Computed values

Task: estimate the PBE+D3(BJ) result for an InGa$_{4}$As$_{4}$Sb(11$\bar{2}$0) slab [R3m] (8.3 Å thick film) (remark: doubtful: it includes the strain energy of another functional's geometry).
Answer: E$_{surf}$ 0.67 J/m^2

Q: What does rVV10 give for a neutral O vacancy defect (Vac$_\text{O}$) (site 2 of 2) in HfZrSi$_{2}$O$_{8}$ [I$\bar{4}$m2] (36-atom simulation cell, with respect to the elemental phases) (remark: doubtful: it includes the strain energy of another functional's geometry)?
A: The E$_{form}$ is 5.66 eV.

Q: What does r2SCAN+D3(BJ) give for a sheet of W2SSe3 [C2/m] (2 layers)?
A: The hole eff. mass (directional harmonic avg.) is 1.026 mₑ.

Q: What does MACE-MPA-0+D3(BJ) (machine-learned potential) give for an ultrathin sheet of Ga4TeSeS2 [Cm] (thickness 1 layer)?
A: The cleavage energy is 0.31 J/m^2.

Q: What does LDA give for WSn3S8 [R-3m]?
A: The density of electronic states g(E) within roughly 0.4 eV on either side of the Fermi level is 0.406 states/eV per atom.

Task: estimate the PBE result for Cd$_{2}$HgS$_{2}$Se [P3m1].
Answer: a 4.275 angstrom, c lattice constant 10.46 angstrom, ρ$_{calc}$ 5.699 g/cm^3, mean nearest-neighbour distance 2.595 angstrom and closest atom–atom distance 2.567 angstrom

Q: What does PBE give for a W-on-Hf substitution (W$_\text{Hf}$) in CaHfAs$_{2}$ [R$\bar{3}$m] (-0.5% (0001) biaxial strain ({111} of the parent cubic lattice), 1 out of 7 replaced)?
A: The density of electronic states g(E) within roughly 0.4 eV on either side of the Fermi level is 0.291 states/eV per atom.

Q: What does PET-OMat-S (machine-learned potential) give for ordered Sc$_{0.5}$In$_{0.5}$N [P4/mmm]?
A: The V/N is 12.3 A^3/atom.